Computed values

* HgNaSbSe$_4$ in I$\bar{4}$, with the lattice vectors of NaHgSbS$_4$: HSE12s calculated band-gap energy 2.06 eV
* Sc$_2$GeSe in R$\bar{3}$m, +2.25% shear deformation between [0001] and [1$\bar{1}$00]: r2SCAN electronic density of states near the Fermi level (within about 0.2 eV) 0.160 states/eV per atom, mean magnitude of the group velocity on the Fermi surface 5.555 10⁵ m/s, E$_{strained}$ − E$_{unstrained}$ 2.090 meV per atom, stress in shear 1.446 GPa
* SbN$_2$Se$_2$ in C2/m: HSE06+D3(BJ) calculated band-gap energy 0.00 eV
* Ti$_2$Ta in Cmmm: WC electronic density of states near the Fermi level (within about 0.2 eV) 2.053 states/eV per atom